## amorphous SiO2 with 4.1 OH/nm², band of the rock of CH2 bonded to C and N (mixed with the rock of CH3 bonded to C; one mode per cell) at the reacting site before the step (O)2Hf(NEtMe)2* + H2O → (O)2Hf(NEtMe)(OH)* + HNEtMe (earlier: Hf(NEtMe)4 binds at O-H and loses NEtMe as HNEtMe, then the grafted group loses NEtMe as HNEtMe to another O-H), 1.5 nm² per periodic cell
DFT (PBEsol) results
remark: not checked against measurements; one small patch, and a learned potential made the glass; rough, from few k-points
infrared intensity (per cell, summed over both in-plane directions): 3.5 km/mol

## amorphous In-Zn oxide (In:Zn = 2:1), Zn atom (bonded to 4 O at 1.93 to 1.99 Å), defect-free, quenched sample 8
HSE06 on r²SCAN geometries results
remark: such values missed their lab check; a learned potential made the glass
quadrupole coupling C_Q of ⁶⁷Zn: -15.7 MHz

## (110) surface of germanium with every outermost atom terminated by a single hydrogen atom, etch step (*Ge)(*GeH)2GeH + CF2(g) → (*Ge)(*GeH)GeH-CF2-*GeH (CF2 inserting into the Ge-Ge chain bond), A_cell = 1.36 nm²
HSE06-D3(BJ)//r²SCAN+rVV10 results
remark: r2SCAN+rVV10 missed its lab check on barriers; a barrierless path may exist
activation barrier (from the adsorbed state): 0.84 eV
transition-state energy (relative to the separated reactants): 0.69 eV
reverse barrier: 1.91 eV
overall barrier (largest rise from any state to a later one): 0.84 eV

## substitutional S_Ni at the coincidence boundary between NiAl (110) and N-terminated wz-AlN (000-1), solute coverage 1 atom per 0.93 nm², 8:11 coincidence cell, 12.4° rotation, AlN strained 3.7% and -2.7%
r2SCAN meta-GGA results
remark: not checked against measurements; an idealized interface, with no sites tried inside the AlN; the solute relaxes over 1 Å off that site
segregation energy from a substitutional site in bulk NiAl (negative if bound) (most stable site): -3.44 eV